At the DFT-r2SCAN level, (V_O + H) near the interface of amorphous SiO2 with overlying monoclinic HfO2(001) (5.9 Å from interface 1, on the monoclinic HfO2 side) (remark: one site in one model; includes a wider rearrangement of the stack; its depth differs with its charge; not checked against measurements) shows a binding energy (positive if bound) relative to interstitial H 4.7 Å into the monoclinic HfO2 (Fermi level at the CBM of monoclinic HfO2) of 0.67 eV.